Calculated properties

DD-PBE0 on HSE06 geometries predicts that S(O)–N(O) in monoclinic Ga2O3 (charge 0, spin 1/2, on the O site with 3 Ga at a mean 1.91 Å and the O site with 3 Ga at a mean 1.87 Å, about C1 symmetry, nucleus: O with 3 Ga at 1.84 to 1.94 Å, 3.03 Å from the atom with the most spin) (remark: this charge is never the stable one) has an isotropic ¹⁷O hyperfine constant A_iso of -1.96 MHz, an anisotropic ¹⁷O hyperfine coupling constant b (A∥ = a + 2b) of -2.97 MHz, a C_Q(¹⁷O) of 6.42 MHz and an atomic spin population (Voronoi partitioning) of 0.016 electrons.